Simulation summary

* non-crystalline In–Ga–Zn oxide with [In]:[Ga]:[Zn] = 2:1:3, Ga atom (bonded to 4 O; 3.20 Å from the defect) at an O vacancy holding one H (charge -1; as H on metal; the missing O was bonded to 2 In, 1 Ga and 1 Zn; nearest metals In at 2.1 Å, Zn at 2.1 Å, Ga at 2.1 Å, In at 2.2 Å and Zn at 3.3 Å): r2SCAN meta-GGA (remark: such values missed their lab check; a learned potential made the glass; metals trap two of the electrons, and in HSE06 such forms are almost never as stable as charge +1; includes a lasting rearrangement of the glass; the sign means little, as η is near 1) quadrupole coupling C_Q of ⁷¹Ga -8.8 MHz, field-gradient asymmetry η 0.94
* monolayer SnS in the SnS-type structure, at -2% strain along the zigzag axis with the other axis held, in a form with the cell's two metals shifted opposite ways, on the polar form's lattice: r2SCAN meta-GGA (remark: not checked against measurements) energy relative to the polar form 98.10 meV per 4-atom cell
* clean TiN(100), bis(ethylbenzene)molybdenum adsorbed on a full inhibitor layer of aniline (bound by aniline → C6H6N* + ½ H2; 4.5 per nm²), 1.78 nm² supercell: r2SCAN+rVV10 shortest distance from the molecule's H to an inhibitor's H 2.08 Å, height of the precursor's Mo above the undisturbed layer's top heavy atom 4.0 Å, net Bader charge of the adsorbed molecule 0.22 e
* [Zn(C6H5N3)(H2O)5]2+ = [Zn(C6H4N3)(H2O)5]+ + H+ (aqueous), ligand, in any protonation state: benzotriazole: ωB97M-V/SMD//B3LYP-D4 with 12 explicit outer waters (remark: this method missed its lab check; the method's mean absolute error on like measurements is 1.6 log units) pKa at 25 °C 4.2, standard Gibbs energy of reaction at 25 °C 24.0 kJ/mol
* dissociation of adsorbed WI2 into WI* and I* on Si-terminated t-WSi2(112) (tetragonal): r2SCAN+rVV10//rev-vdW-DF2 (remark: the same calculation in rev-vdW-DF2 missed its lab check) activation barrier from the adsorbed reactant 0.38 eV
* antipolar Pbca HfO2 co-doped with 6.25% Al and 6.25% Sc on the cation sublattice and charge-compensated by 3.12% vacancies on the O sublattice, unstressed, disorder represented by a single Hf28Al2Sc2O62 quasirandom cell: r2SCAN+rVV10 (remark: not checked against measurements) energy relative to the polar Pca21 phase -8.3 meV per formula unit
* Ru2Si3 deposition via 2 Ru(CO)5(g) + 3 SiH3N(CH3)2(g) → Ru2Si3(s) + 3 CH3NCH2(g) + 10 CO(g) + 6 H2(g): CCSD(T) with measured sublimation enthalpies and rev-vdW-DF2's formation energy of the solid reaction enthalpy at 298 K 3.90 eV
* reaction Rh(C2H4)2(acac)* + O* → Rh(CH3C(O)CHC(CH2)O)(C2H4)2* + OH* on Rh(111), acac: acetylacetonate: rev-vdW-DF2 (remark: this method puts whole depositions too far uphill) reaction energy (each species adsorbed separately) -0.05 eV